DFT results

| Crystal | Space group | Functional | Result |
|---|---|---|---|
| CsNaPaCl6 | P-31c, #163 | r2SCAN+rVV10 | magnetic moment at the Pa site 0.93 μB |
| V12FeAl3 | Pmmm | r2SCAN | magnetic moment at the Fe site -1.73 μB |
| CrNi15Sb4 | P4/mmm, #123 | r2SCAN | magnetic moment at the Cr site 2.66 μB |
| SrGaPuO5 | C2/c, #15 | r2SCAN | magnetic moment at the Pu site 2.71 μB |
| Ca8Zn3CoSi8O28 | P-4 | r2SCAN+U | magnetic moment at the Co site 2.50 μB |
| VMn4Al3 | P4/mmm, #123 | r2SCAN | magnetic moment at the V site -1.91 μB |
| BaFeSn2F8 | P-1, #2 | r2SCAN+U | magnetic moment at the Fe site 3.42 μB |
| Mn2TiSn | Fm-3m, #225 | r2SCAN | magnetic moment at the Mn site 3.47 μB; magnetic moment at the Ti site -1.39 μB; magnetic moment at the Sn site -0.04 μB |